* atomic O adsorbed on Al-terminated γ-TiAl(110) precovered with 17.5 Al per nm², supercell area of 1.37 nm²: rev-vdW-DF2 Bader net charge Q_ads -1.67 e, work function shift upon adsorption 0.08 eV, highest harmonic vibrational frequency of the adsorbate 671 1/cm
* Hf(NEtMe)4 adsorbed on bare hexagonal La2O3(0001), coverage 0.83 per nm², intact: r²SCAN+rVV10 sum of the net atomic Bader charges over the adsorbate -0.09 e, adsorption-induced change in vacuum level, ΔE_vac -0.15 eV
* further O atom added to Ru(10-15) with an existing O coverage of 8.9 atoms nm⁻², supercell area of 1.69 nm²: rev-vdW-DF2 (remark: the layer rearranges into a lower form than its reference; the search may have missed a lower arrangement of the layer) Bader net charge Q_ads -0.82 e, work function shift upon adsorption 0.04 eV, highest harmonic vibrational frequency of the adsorbate 478 1/cm
* CH3 on EtCp-precovered Mo(110) (2.3 EtCp/nm²), supercell area of 1.75 nm²: rev-vdW-DF2 Bader net charge Q_ads -0.54 e, work function shift upon adsorption 0.00 eV, highest harmonic vibrational frequency of the adsorbate 2848 1/cm
* CHC(O)O* on Ir(100): rev-vdW-DF2 Bader net charge Q_ads -0.76 e, work-function difference between the surface with and without the adsorbate, one adsorbate per 1.19 nm² 0.38 eV, highest harmonic vibrational frequency of the adsorbate 3007 1/cm
* adsorbed atomic Ta on Si-terminated TaSi2(10-12) precovered with SiCl at 2.6 × 10¹⁴ cm⁻², supercell area of 1.53 nm²: rev-vdW-DF2 Bader net charge Q_ads 0.65 e, work function shift upon adsorption -0.20 eV, highest harmonic vibrational frequency of the adsorbate 161 1/cm
* O2 adsorbed on the clean GaP(110) surface, intact molecule, surface coverage 0.80 nm^-2: r²SCAN+rVV10 (remark: at best metastable, as a reacted form is lower in r2SCAN+rVV10) sum of the net atomic Bader charges over the adsorbate -1.41 e, adsorption-induced change in vacuum level, ΔE_vac 0.17 eV, unsigned net spin moment of the adsorbate by Hirshfeld population analysis 0.00 μ_B
* SiH3Cl on Si-precovered (8.9 nm⁻²), Si-terminated Mo3Si(110), supercell area of 1.35 nm²: rev-vdW-DF2 Bader net charge Q_ads -0.04 e, work function shift upon adsorption -0.06 eV, highest harmonic vibrational frequency of the adsorbate 2191 1/cm
* Sc(Me-amd)Cp adsorbed on Sc/Si-terminated ScSi(010) (axes c < a < b), Me-amd: N,N'-dimethylacetamidinate: rev-vdW-DF2 Bader net charge Q_ads -0.50 e, work-function difference between the surface with and without the adsorbate, one adsorbate per 1.6 nm² -0.33 eV, highest harmonic vibrational frequency of the adsorbate 3133 1/cm
* Si2H6 on Cl-precovered Rh(211) (5.6 Cl/nm²), supercell area of 1.07 nm²: rev-vdW-DF2 (remark: an adsorbed state may be short-lived; only a state on top of the layer, and a chemisorbed one may have been missed; it may split as it lands) Bader net charge Q_ads 0.01 e, work function shift upon adsorption -0.04 eV, highest harmonic vibrational frequency of the adsorbate 2161 1/cm
* IrCl(CO)3 adsorbed on Si-terminated IrSi(011) (axes b < a < c) precovered with 3.8 N(CH3)2 per nm², 1.57 nm² cell: rev-vdW-DF2 (remark: it may split as it lands) Bader net charge Q_ads -1.51 e, work function shift upon adsorption 0.44 eV, highest harmonic vibrational frequency of the adsorbate 1960 1/cm
* Co(CO)3(NO) adsorbate on Si-terminated CoSi2(111) bearing 5.4 I atoms nm⁻², supercell area of 1.12 nm²: rev-vdW-DF2 Bader net charge Q_ads -0.06 e, work function shift upon adsorption -0.02 eV, highest harmonic vibrational frequency of the adsorbate 2072 1/cm
* NiCl adsorbed on Ni-terminated δ-Ni2Si(100) (axes b < a < c) precovered with 9.6 O per nm², 1.05 nm² cell: rev-vdW-DF2 (remark: the surface itself rearranges; the layer rearranges into a lower form than its reference; the layer has a lower arrangement that the search missed; may include a further rebuilding of the surface) Bader net charge Q_ads 0.20 e, work function shift upon adsorption -0.13 eV, highest harmonic vibrational frequency of the adsorbate 330 1/cm
* Cl2 adsorbed on hydroxylated β-Ga2O3(010), with 5.8 terminal OH and 5.8 bridging OH per nm², coverage 0.73 per nm², intact: r²SCAN+rVV10 sum of the net atomic Bader charges over the adsorbate -0.24 e, adsorption-induced change in vacuum level, ΔE_vac 0.32 eV
* AlI adsorbed on Al/Co-terminated CoAl(110) precovered with 6.6 O per nm², 0.91 nm² cell: rev-vdW-DF2 Bader net charge Q_ads 1.45 e, work function shift upon adsorption -0.31 eV, highest harmonic vibrational frequency of the adsorbate 506 1/cm
* CO adsorbed on Al-terminated RuAl(100) precovered with 11.2 CO per nm², 1.07 nm² cell: rev-vdW-DF2 Bader net charge Q_ads 0.00 e, work function shift upon adsorption 0.03 eV, highest harmonic vibrational frequency of the adsorbate 2127 1/cm
* BCl3 adsorption on fluorinated rutile-phase GeO2(110) (5.6 F_t and 5.6 F_br per nm²), intact molecule, surface coverage 0.93 nm^-2: r²SCAN+rVV10 (remark: at best metastable, as a reacted form is lower in r2SCAN+rVV10) sum of the net atomic Bader charges over the adsorbate 0.03 e, adsorption-induced change in vacuum level, ΔE_vac -0.03 eV
* SiH2(NHtBu)2 adsorbed on a free monolayer of WS2, intact molecule, surface coverage 0.72 nm^-2: r²SCAN+rVV10 sum of the net atomic Bader charges over the adsorbate 0.01 e, adsorption-induced change in vacuum level, ΔE_vac -0.15 eV
* MoP(PF3)* on the Mo/N-terminated β-Mo2N(001) surface: rev-vdW-DF2 Bader net charge Q_ads -0.86 e, work-function difference between the surface with and without the adsorbate, one adsorbate per 1.08 nm² 0.48 eV, highest harmonic vibrational frequency of the adsorbate 767 1/cm
* O3 adsorbed on hydroxylated MgO(111), with 13.1 bridging OH per nm², coverage 1.09 per nm², intact: r²SCAN+rVV10 (remark: the gap nearly closes, so it's sensitive to the cell and method) sum of the net atomic Bader charges over the adsorbate -0.45 e, adsorption-induced change in vacuum level, ΔE_vac 1.68 eV, unsigned net spin moment of the adsorbate by Hirshfeld population analysis 0.47 μ_B
* Ni(cyclo[C(CHCH3)CHCHCHCH]) adsorbed on Ni/Si-terminated NiSi(010) (axes b < a < c): rev-vdW-DF2 (remark: a bond is so stretched that an adsorbate may be little more than its pieces) Bader net charge Q_ads -1.73 e, work-function difference between the surface with and without the adsorbate, one adsorbate per 1.16 nm² -0.92 eV, highest harmonic vibrational frequency of the adsorbate 3124 1/cm
* CO on H-terminated 4H-SiC(000-1), all top-layer C dangling bonds capped by H, intact molecule, surface coverage 1.02 nm^-2: r²SCAN+rVV10 sum of the net atomic Bader charges over the adsorbate -0.01 e, adsorption-induced change in vacuum level, ΔE_vac 0.00 eV
* WO2F2 on Si-terminated tetragonal WSi2(112) with 4.8 preadsorbed O atoms per nm², supercell area of 1.24 nm²: rev-vdW-DF2 (remark: the surface itself rearranges) Bader net charge Q_ads -2.12 e, work function shift upon adsorption 0.18 eV, highest harmonic vibrational frequency of the adsorbate 735 1/cm
* F2 adsorbed on amine-functionalized monoclinic HfO2(001) with bridging NH2 and bridging OH at 3.8 and 3.8 per nm², respectively, intact molecule, surface coverage 0.95 nm^-2: r²SCAN+rVV10 (remark: the surface is metastable, as it has a lower form; at best metastable, as a reacted form is lower in r2SCAN+rVV10) sum of the net atomic Bader charges over the adsorbate -0.28 e, adsorption-induced change in vacuum level, ΔE_vac 0.91 eV